Computed values

* Be4HgS5 in #119, under uniaxial strain of -2% in the [110] direction: hybrid DFT (HSE06) calculated smallest direct gap 3.035 eV
* InGeTe in #166: HISS+SOC (remark: doubtful: the gap is so narrow that the bands may be crossed or inverted) calculated smallest direct gap 0.021 eV